DFT results

Pt3GaSi4 (space group P63/mmc), dilute Al solute by DFT (r2SCAN) -> Si-site substitutional solution enthalpy of Al -0.98 eV, E_sol(Al_Si) at the solubility limit 0.00 eV, change in supercell volume on replacing one silicon atom with aluminum 0.2 Å^3